- hexagonal wurtzite Al0.67Sc0.33N(0001) slab between the Ti-terminated (111) surfaces of two TiN electrodes shorted together, 8 cation planes thick, ordered alloy with zigzag chains of the rarer cation, rock-salt TiN strained to fit the film, abrupt single-domain model, polarized from bottom to top, with one added H atom in the top electrode, one per 55 Å², neutral cell, planes counted from the interface that the polarization points away from: r2SCAN+rVV10 (remark: not checked against measurements; the electrode is strained by up to 5.6%) defect-induced band shift relative to the Fermi level in cation plane 7 -0.04 eV, defect-induced band shift relative to the Fermi level in cation plane 8 -0.03 eV